Calculated properties

Crystal  Case  Method  Remark  Result
perovskite SrTiO3/CaTiO3 (110) superlattice  3 and 1 cation planes in turn, stress-free, space group Pnc2, pseudocubic axes a ≤ b, single domain at 0 K and fixed strain  DFT-PBEsol  the same calculation in r2SCAN+rVV10 missed its lab check; the cell is polar, so this may be a frozen ferroelectric's response; omits the quantum motion that keeps real SrTiO3 non-polar  dielectric constant κ normal to the layers, averaged over the field range ±1 MV/cm 229; change in cross-plane polarization from 0 to 1 MV/cm 20.16 μC cm⁻²; W_st (1 MV/cm, E ⊥ layers) 7.12 J/cm³
a 6-atom Al cluster on bare TaC(100)  lowest form found, unreacted with the surface  DFT-PBEsol  the same calculation in r2SCAN+rVV10 missed its lab check  cluster binding energy per atom vs. separated adatoms on the surface (positive = bound) 0.36 eV; formation energy per atom with respect to bulk metal 0.07 eV; cluster binding energy per atom with respect to atoms in vacuum (> 0 if bound) 3.74 eV; ΔE of fission into supported clusters of size 4 and 2 0.23 eV; ΔE of fission into supported clusters of size 3 and 3 0.47 eV
Pca2₁ ZrO2 with 6.25% V on cation sites and 3.12% N on anion sites  stress-free, one quasi-random Zr30V2O62N2 cell  DFT (LDA)  not checked against measurements  calculated electronic band gap (counting any defect levels) 2.01 eV
gaseous Sb(SMe)3  name: tris(methanethiolato)antimony  binary-encounter-Bethe (BEB) theory on G0W0 levels//ωB97X-D3(BJ)  not checked against measurements  electron collisional ionisation rate coefficient in a Maxwellian plasma with kT_e = 2 eV 1.4e-15 m³/s; electron collisional ionisation rate coefficient in a Maxwellian plasma with kT_e = 3 eV 9.5e-15 m³/s; electron collisional ionisation rate coefficient in a Maxwellian plasma with kT_e = 5 eV 5.1e-14 m³/s; electron collisional ionisation rate coefficient in a Maxwellian plasma with kT_e = 10 eV 2.3e-13 m³/s
O_i near the a-HfO2/a-Al2O3 interface  0.3 Å into the amorphous Al2O3 from interface 2, bonded to 2 Al + 1 Hf at charge 0, bonded to 2 Al + 1 Hf at charge -2, Fermi level at the VBM of amorphous HfO2, against O2 molecules  DFT-HSE06  one site in one model; includes a wider rearrangement of the stack; the defect moves or rebonds away from this site; not converged with the cell's size; not checked against measurements  defect formation energy in charge state -2 4.29 eV
outward diffusion of F at the Al-terminated RuAl(100) surface  the most weakly bound atom of an adsorbed layer of 9.8 F atoms/nm² (7 per cell), with the others left on the surface, from its most stable site up to 2.15 Å deep to that on the surface  rev-vdW-DF2  not checked against measurements; the saddle leads to a state with another adatom moved; not the effective barrier, as the route passes a lower minimum that would trap the atom  E_TS − E_IS without zero-point energy 0.05 eV
gaseous In(hfac)  name: (hexafluoroacetylacetonato)indium  binary-encounter-Bethe (BEB) theory on G0W0 levels//ωB97X-D3(BJ)  not checked against measurements  electron collisional ionisation rate coefficient in a Maxwellian plasma with kT_e = 2 eV 3.3e-16 m³/s; electron collisional ionisation rate coefficient in a Maxwellian plasma with kT_e = 3 eV 2.7e-15 m³/s; electron collisional ionisation rate coefficient in a Maxwellian plasma with kT_e = 5 eV 1.9e-14 m³/s; electron collisional ionisation rate coefficient in a Maxwellian plasma with kT_e = 10 eV 1.1e-13 m³/s
Zn2SnO4 (P4122) with W at 3.1×10²¹ cm⁻³ on 12.5% of Zn sites  periodic array of neutral dopants, site beside 6 O, at the undoped r2SCAN lattice, site symmetry 2, no spin-orbit coupling  DFT-r2SCAN  not checked against measurements  magnetic moment per dopant atom 3 Bohr magnetons; W magnetic moment 2.28 Bohr magnetons; magnetic moment μ_NN on the neighbors of W 0.16 Bohr magnetons